Computed values

We ran r2SCAN+rVV10 on an I atom (in H2ISi; bonded to Si) of the adsorbed product of the step Si-H* + SiH2I2 → Si-SiH2I* + HI on H-terminated Si(100)-(2×1) (one H per dimer atom) (adsorbate coverage of 0.85 per nm²) (remark: the product may have lower forms) and found that its I-Si bond distance is 2.46 Å and its vertical distance above the highest heavy atom of the adsorbate-free surface is 2.7 Å.
We ran rev-vdW-DF2//r2SCAN+rVV10 on the reaction O-H* + Si(nPr)(OMe)3 → O-Si(nPr)(OMe)2* + MeOH (Si(nPr)(OMe)3 = trimethoxy(propyl)silane) on amorphous SiO2 with 4.1 OH per 100 Å² of surface (1.45 nm² supercell) (remark: not checked against measurements; one patch of a glass that a learned potential made; the slab has a lower form) and found that its ΔE_r for forming the adsorbed products from the non-interacting reactants is -1.17 eV, its reaction energy from the separated reactants to the separated products is -0.85 eV and its ΔE_des (gaseous product) is 0.32 eV.
We ran r²SCAN on the Σ43 (335)[1-10] symmetric tilt grain boundary in CsCl-type NiAl (remark: not checked against measurements; a lower structure may exist; the cut leaves faces that lie above the crystal's plain ones; may depend on the cell's size) and found that its separation energy is 3.71 J/m².
When layered hexagonal (held flat) GaN (clamped to the wurtzite phase's (0001) plane at -3% biaxial strain) is calculated with r²SCAN (remark: not checked against measurements), the cell length a is 3.088 Å and the lattice parameter c is 5.958 Å.
When the reaction Zn* + Hacnac(g) → Zn(acnac)* + H* (on O) (acnac = 4-iminopent-2-en-2-olate) at a top Zn atom (originally bonded to 3 O) on pristine wurtzite ZnO(10-10) (1.34 nm² surface cell) is calculated with r2SCAN+rVV10 (remark: not checked against measurements), the reaction energy of the ligand's uptake is -2.20 eV.
When an O atom (bonded to 1 In, 1 Ga and 1 Zn; 3.18 Å from the defect) at an O vacancy (charge 0; the missing O was bonded to 1 In, 1 Ga and 2 Zn; nearest metals Zn at 1.8 Å, Ga at 2.1 Å, In at 2.5 Å, Zn at 2.6 Å and Zn at 2.9 Å) in amorphous InGaZnO_x (In/Ga/Zn molar ratio 1/1/2) is calculated with HSE06 on r2SCAN geometries (remark: such values missed their lab check; a learned potential made the glass), the ¹⁷O quadrupole coupling constant (C_Q) is 4.52 MHz.
When the loss of H⁻ from WH2F4 on gas-phase electron attachment to leave neutral WHF4 is calculated with r2SCAN-D4//ωB97X-D3(BJ) (remark: not checked against measurements), the E_th (thermochemical, 0 K) is 1.58 eV.
When vacancy-mediated W diffusion in Ru (P6_3/mmc) (substituting for Ru, as a complex with a vacant Ru site) is calculated with r²SCAN (remark: not checked against measurements), the migration energy for three-dimensional diffusion is 2.34 eV, the E_saddle,max (solute hops) − E_min (solute–vacancy pair) is 1.81 eV and the solute–vacancy binding energy (positive = attractive) is 0.01 eV.
When SiMe3Cl adsorbed on a free monolayer of WS2 (adsorbed as the whole molecule, 0.72 per square nanometre) is calculated with r2SCAN+rVV10, the surface deformation energy is 0.00 eV, the adsorbate strain energy (distortion/interaction analysis) is 0.00 eV, the adsorbate-surface interaction energy relative to the deformed fragments is -0.36 eV and the non-local van der Waals contribution to the adsorption energy is -0.29 eV.
When gaseous Se(SiH3)⁺ (triplet, cation of: (silyl)selenium) is calculated with r2SCAN-D4//ωB97X-D3(BJ) (remark: the singlet is spin-contaminated, so the true gap is probably about twice this), the E_el(S = 0) − E_el(S = 1) is 0.35 eV.
We ran HSE on InAu5K3 (Imma) (r2SCAN-relaxed structure, a < c < b) and found that its ρλ along the a axis at constant λ is 28.5 ×10⁻¹⁶ Ω m², its resistivity–mean free path product for transport along b, constant-λ approximation is 44.8 ×10⁻¹⁶ Ω m², its c-axis ρ₀λ figure of merit in the constant-mean-free-path approximation is 45.5 ×10⁻¹⁶ Ω m² and its ρ_0λ from the directionally averaged conductivity in the constant-mean-free-path approximation is 37.8 ×10⁻¹⁶ Ω m².
We ran r²SCAN on an O atom (bonded to 2 In and 1 Zn; 3.92 Å from the defect) at an O vacancy holding two H (charge +2; as one H on metal and a hydroxyl; the missing O was bonded to 2 In and 1 Ga; nearest metals Ga at 1.7 Å, In at 2.0 Å, In at 2.4 Å, Ga at 3.3 Å and Zn at 3.8 Å) in a-InGaZnO4 (low density, 4.75 g/cc) (remark: such values missed their lab check; a learned potential made the glass) and found that its ¹⁷O quadrupole coupling constant (C_Q) is 4.38 MHz and its quadrupolar asymmetry is 0.51.
We ran r²SCAN on an O atom (neighbours Ga at 1.86 Å (which has 4 O), Ga at 1.95 Å (5 O), Ga at 1.99 Å (3 O); 2.07 Å from the defect) at an O vacancy holding two H (charge 0; as two H on metals; the missing O was bonded to 3 Ga; nearest metals Ga at 1.6 Å, Ga at 2.2 Å, Ga at 3.1 Å, Zn at 3.2 Å and Ga at 3.3 Å) in gallium zinc oxide (amorphous, 2 Ga per 1 Zn) (remark: not checked against measurements; a learned potential made the glass; with the core hole its sign may differ) and found that its initial-state O 1s core-level binding energy shift relative to the O average in the defect-free film is 0.57 eV and its O 1s binding energy shift without final-state effects, relative to the same atom in the absence of the defect is 0.70 eV.
We ran DD-RSH-CAM on Be replacing Si (Be_{Si}) in sinoite (Si2ON2) and found that its photoluminescence linewidth at room temperature for recombination of a conduction-band electron with the defect in charge state -1 is 0.86 eV.
When a vacant Mo site on the (110) facet of bcc Mo (ideal bulk termination) is calculated with r²SCAN (remark: not checked against measurements), the harmonic TST attempt frequency for the hop across [001] is 130 THz and the size of the imaginary frequency along the reaction coordinate at the transition state, jump across [001] is 2.2 THz.
When a Ga atom (bonded to 5 O at 1.85 to 2.03 Å) in indium gallium oxide (amorphous, 1 In per 5 Ga) (melt-quench model no. 1, without defects) is calculated with LAK on r2SCAN geometries (remark: such values missed their lab check; a learned potential made the glass), the NQCC C_Q for Ga-71 is -17.9 MHz.
When the gas-phase formation of CuCl and SiH2ClI from CuI and SiH2Cl2 via ligand exchange is calculated with PW6B95-D3(BJ)//ωB97X-D3(BJ) (remark: not checked against measurements; the saddle lies below the separated products), the ΔH‡(298 K) relative to separated reactants on the singlet surface is 13.4 kJ mol⁻¹.
We ran r2SCAN+rVV10 on an isolated slab with 8 metal-atom layers built from bulk ferroelectric Pca21 ZrO2 in the (011) orientation (polar axis [001], NH3-covered surfaces (1 NH3/38 Å² each)) (remark: the same calculation in HSE06 missed its lab check; it may have no barrier to the lower form; sensitive to the arrangement of H; only metastable; the k-mesh can miss a band edge) and found that its E_vac − E_VBM(bulk) at the positive polar surface is 5.58 eV and its IP (bulk VBM, P⁻ surface) is 7.52 eV.
When the loss of one Br ligand from Al(CH3CH(CH2)CH3)Br2* to form Al(CH3CH(CH2)CH3)Br* and Br* on Al3Ti(110) with Al termination is calculated with RPBE//rev-vdW-DF2 (remark: this method puts whole depositions too far uphill), the reaction energy with each species adsorbed separately is -0.05 eV.
When three-coordinated Si defect (2 × Si, 1 × O neighbors) near the interface of Si(001) with Al2O3 (0.6 Å into the Si from interface 1, the upper (001) face of Si against Al2O3, total charge 0, reaction: Si• + HF → Si-F + H) is calculated with LC-ωPBE (remark: one path at one site in one model; a route with other bond changes is lower; the released atom ends up bonded, not free; not checked against measurements), the E_TS − E(DB⁰) − E(HF, gas) is 1.39 eV.
We ran r2SCAN+rVV10 on a parallel bilayer of InSe with its upper layer shifted 1/6 of the cell's long diagonal from AbbA AbbA stacking (under a vertical pressure of 8 GPa, sites lettered from the bottom, anions in capitals, AbbA BccB is at 1/3) (remark: not checked against measurements) and found that its energy (enthalpy) relative to AbbA BccB stacking is 260.76 meV per unit cell, its interlayer separation measured between the facing planes of atoms is 2.621 Å and its electrostatic potential jump from the vacuum below to the vacuum above is 25.2 mV.
We ran RPBE//rev-vdW-DF2 on Mo5Al22 (Fdd2) and found that its formation energy is -0.25 eV atom⁻¹.
When the gas-phase reaction HfEt → Hf + Et is calculated with ωB97M-V//PBE0-D3(BJ) (remark: not checked against measurements; spin-orbit coupling is treated only roughly), the bond strength as the dissociation enthalpy at T = 298 K is 223.1 kJ mol⁻¹, the reaction Gibbs free energy at 298 K and 1 bar is 188 kJ mol⁻¹, the reaction Gibbs free energy at 500 K and 1 bar is 162 kJ mol⁻¹ and the reaction Gibbs free energy at 700 K and 1 bar is 137 kJ mol⁻¹.
When an H atom (neighbours In at 1.80 Å (which has 4 O); nearest O at 2.85 and 2.94 Å) at an O vacancy holding one H (charge 0; as H on metal; the missing O was bonded to 3 In; nearest metals In at 2.1 Å, In at 2.5 Å, In at 2.5 Å, In at 3.3 Å and In at 3.6 Å) in amorphous form of In2O3 is calculated with LAK on r2SCAN geometries (remark: not checked against measurements; a learned potential made the glass; it may ionize in a larger cell; this form is never the stable one in HSE06), the ¹H a_iso is 31.9 MHz, the ¹H hyperfine coupling tensor principal component (smallest in magnitude) is 27.0 MHz, the intermediate-magnitude principal value of the ¹H hyperfine tensor is 27.4 MHz and the ¹H hyperfine coupling tensor principal component (largest in magnitude) is 41.2 MHz.